Calculated properties

DFT (PBEsol) run on surface V_Si on TiSi(100) (FeB prototype, Si termination), ideal cut, lowest-energy termination (remark: the same calculation in r2SCAN missed its lab check on pure metals' adatoms; its lowest form is 2 × Si vacancy plus Si adatom; may not be converged with the cell's size; uses lower magnetic states in which it wasn't relaxed; this ideal face wouldn't be stable in equilibrium) finished: energy barrier to migration parallel to [010] = 1.31 eV, transition-state energy above the lowest-lying metastable state on the migration path along [010] = 1.24 eV
r2SCAN meta-GGA run on calcium disilicide in R-3m, Ca self-interstitial (Ca_i) (remark: this method missed its lab check on diffusion in compounds) finished: migration barrier in the basal plane = 0.92 eV, activation enthalpy of diffusion perpendicular to c, ΔH_f + ΔH_m, at stoichiometry and 300 °C = 4.88 eV
HSE06 on r2SCAN geometries run on zirconium monocarbide in Fm-3m, Ru diffusing by the vacancy mechanism, on Zr's site, paired with a vacancy of Zr (remark: not checked against measurements; a lower resting form isn't counted; a lower path may be missing; a hybrid on so coarse a k-mesh is unreliable in a metal; activation energies built on it missed their lab check) finished: migration barrier in all three dimensions = 4.08 eV
r2SCAN meta-GGA run on diffusion of the Si self-interstitial in bulk tetragonal MoSi2 (remark: this method missed its lab check) finished: migration energy = 0.42 eV